Simulation summary

rock-salt NbC; r2SCAN meta-GGA; theoretical density 7.74 g cm⁻³; decomposition energy ΔEd (compound minus competing phases) 8 meV/atom; E_coh per atom 7.65 eV atom⁻¹; DOS at the Fermi level 0.35 per eV per atom; vs experiment: density 7.78 g/cm³ (B1 (rock salt)), cohesive energy 384 kcal/mol
Nd4Na5Si4O16F in I-4; r²SCAN+rVV10; rigidity modulus 44 GPa; Young's modulus of elasticity 115 GPa
ScY3O6 in R-3; r2SCAN meta-GGA; atomic volume 14 A^3/atom
BiSnGa in Pnma; r²SCAN+rVV10; theoretical density 8.13 g cm⁻³; decomposition energy ΔEd (compound minus competing phases) 158 meV/atom; E_coh per atom 2.86 eV atom⁻¹; DOS at the Fermi level 0.48 per eV per atom